First-principles data

Crystal & Symmetry & Method & Remark & net spin moment [Bohr magnetons per atom] \\
\hline
Ti₄MoNi₃ & Cmcm, no. 63 & PBEsol & the magnetic order is undecided & 0.0 \\
ThCr2Si2-type BaCo2As2 & I4/mmm & r2SCAN & - & 0.0 \\
NbMnFeAl & F-43m, no. 216 & r2SCAN & - & 1.2 \\
Gd₄O₅ & C2/m, no. 12 & r2SCAN & the magnetic order is undecided & 0.0 \\
YMn₂O₄ & R3m, no. 160 & r2SCAN & - & 0.0 \\
RbCuCoO2 & R3m & r²SCAN+U & - & 0.0 \\
LiCuMn₃Se₄ & P-42m, no. 111 & r2SCAN & - & 0.0 \\
VCu₂Bi & P4₂/mmc, no. 131 & r²SCAN+rVV10 & - & 0.0 \\